Computed values

| Compound | Case | Theory | q_Bader of the reacting Ru atom at the transition state [e] | q_Bader of the reacting C atom at the transition state [e] | q_Bader of the reacting H atom at the transition state [e] |
|---|---|---|---|---|---|
| Ru(0001) (clean surface) | reaction HfCp(NMe2)3 → C11H22HfN3* + H* (by C-H scission; HfCp(NMe2)3 = (cyclopentadienyl)tris(dimethylamido)hafnium) at a full inhibitor layer of N,N-dimethylaniline (bound by PhNMe2 → C8H10N* + ½ H2; 1.9 per nm²), 1.57 nm² surface unit cell | r²SCAN+rVV10 | 0.02 | 0.47 | -0.19 |